Computed values

| Formula | Symmetry | Case | Functional | Remark | Result |
|---|---|---|---|---|---|
| gaseous Ge(SiH3)2 | - | name: bis(silyl)germanium | ωB97M-V//ωB97X-D3(BJ) | - | vertical ionization energy 8.55 eV |
| H loss from adsorbed CH3C(CH2)2NH2 to give CH3C(CH)(CH2)NH2* and H* on β-Mo2N(001) with Mo/N termination | - | - | RPBE//rev-vdW-DF2 | - | activation barrier from the adsorbed reactant 0.69 eV |
| α-AlF3 | R-3c | La on Al's site | HSE | a further charge may be stable | lowest stable charge 0.00 e |
| SiMe4 adsorbed on bare monoclinic ZrO2(-111) | - | coverage 0.75 per nm², intact | ωB97M-V//r2SCAN+rVV10 | not checked against measurements | adsorption energy (negative if bound) -0.73 eV |